Calculated properties

Mg on Ga's site with added H near the interface of amorphous SiO2 on amorphous InGaZnO4 (model 2) (3.9 Å into the amorphous InGaZnO4 from interface 1) was studied in r2SCAN meta-GGA (remark: one site in one model; not checked against measurements), where its reaction energy for defect passivation using H$_2$ molecules as source or sink of atoms, Fermi level at the middle of the amorphous InGaZnO$_4$ band gap (exothermic negative) equals -1.95 eV.